DFT results

Within r²SCAN, a neutral In-on-Pd antisite (site 4 of 4) in Pd9In2Sb (space group P4/mmm) (24-atom cell, from the pure elements) is found to have a ΔEf of -0.3 eV. Sb substituting for Cr (next to 5 Cr and 7 Ga) in Cr3Ga4 (space group C2/m) (1 in 18) was studied in r²SCAN (remark: doubtful: the cells may be in different spin or electronic states, so their differences needn't come from the stated change), where its unit cell dimension a equals 10.77 Å, its b equals 8.156 Å, its cell length c equals 8.203 Å, its ⟨dNN⟩ (dopant site, 12-fold coordination) equals 2.972 Å and its ΔV_atom/V_atom equals 18.21 %. Within r²SCAN, platinum at the thallium position (Pt_Tl) in BaTlAs (space group P3m1) (site fraction 1/9) is found to have a unit cell dimension a of 4.614 Å, a cell length c of 5.330 Å, a ⟨dNN⟩ (dopant site, 3-fold coordination) of 2.561 Å and a ΔV_atom/V_atom of -3.033 %. Within LDA, Tl substituting for Hg in Mg3HgSe4 (space group P-43m) (1 in 4) (remark: doubtful: it includes the strain energy of another functional's geometry) is found to have a ΔE_sub of 0.6 eV. Within LDA, the (010) Bi3SbTe6 surface (space group P2_1/m) (film thickness 4.3 Å) is found to have an ionization potential (IP) of 5.2 eV. A neutral native silicon interstitial (Si_i) in Hf2CoNi2Si4 (space group P3m1) (36-atom host supercell, chemical potentials taken from the elemental phases) was studied in MS0 (remark: doubtful: it includes the strain energy of another functional's geometry), where its ΔEf equals -0.6 eV. Silicon at the antimony position (Si_Sb) in CoNi2Sb (space group P4/mmm) (site fraction 1/8) was studied in r²SCAN, where its ΔE_sub equals -1.1 eV. the (11-20) AlB2 surface (space group P6/mmm) (film thickness 6.0 Å) was studied in HSE06 (remark: doubtful: it includes the strain energy of another functional's geometry), where its γ_surf equals 2.4 J m-2. A neutral niobium antisite on the molybdenum site (Nb_Mo) (site 3 of 3) in NbMo11Al4 (space group I-42m) (32-atom host supercell, chemical potentials taken from the elemental phases) was studied in HSE06 (remark: doubtful: it includes the strain energy of another functional's geometry), where its ΔEf equals -0.3 eV. Within rev-vdW-DF2, A15 Mo3Pt (space group Pm-3n) is found to have an electronic density of states near the Fermi level (within about 0.4 eV) of 1.027 states/eV per atom. the (11-20) BeHgS2 surface (space group R3m) (film thickness 5.6 Å) was studied in LDA, where its calculated minimum direct band gap equals 1.802 eV. Hf2ZrNi (space group P4/mmm) was studied in PBEsol, where its lowest q = 0 optical phonon frequency ν_opt (minus sign if imaginary) equals 81.44 1/cm. A neutral titanium-site vacancy (V_Ti) (site 2 of 3) in MgTi5Ni6 (space group C2/m) (24-atom host supercell, chemical potentials taken from the elemental phases) was studied in r²SCAN, where its ΔEf equals 1.9 eV. A two-dimensional structure of PuI3 (space group Cmcm) (2-layer slab) was studied in LDA+U, where its calculated electronic band gap equals 0.9 eV. Within PBEsol, iron at the platinum position (Fe_Pt) in Cs2PtH4 (space group P4_2/mnm) (site fraction 1/4) is found to have a ΔE_sub of 3.4 eV. Cr substituting for Cu in delafossite CuGaO2 (space group R-3m) (14.3% Cr) was studied in PBEsol+SOC, where its total spin magnetic moment of the cell equals 4.968 Bohr magnetons, its maximum site-projected spin moment equals 3.822 Bohr magnetons and its largest magnitude of the atomic orbital moment μL equals 0.008 Bohr magnetons.